First-principles data

The (100) surface of LaAg2Al2 (space group P4/nmm) (11.0 Å film) was studied in DFT (PBEsol), where its surface energy equals 1.25 J m-2.

Within vdW-DF3-opt2, a (100)-oriented AlCsH2 surface (space group Cmcm) (8.9 Å thick film) (remark: doubtful: it includes the strain energy of another functional's geometry) is found to have a surface energy of 0.41 J m-2.

Within DFT (PBEsol), a (110)-oriented Y2SbTe surface (space group P4/mmm) (9.2 Å thick film) is found to have a surface energy of 0.55 J m-2.

a (110)-oriented K3Sb2 surface (space group C2/c) (19.3 Å thick film) was studied in r²SCAN+rVV10, where its surface energy equals 0.27 J m-2.